Crystal & Symmetry & Case & Method & Volume [Å³ per atom] \\
\hline
Ga14CrTi4Ge & I4/m, tetragonal & - & GGA-PBEsol & 15.0 \\
Ga6HgGeAs8 & F-43m, cubic & - & r²SCAN & 23.6 \\
IrNi6 & C2/m, monoclinic & - & r²SCAN & 11.2 \\
Mo2Mn4Ga3C3 & Cmcm & no spin & r²SCAN & 11.3 \\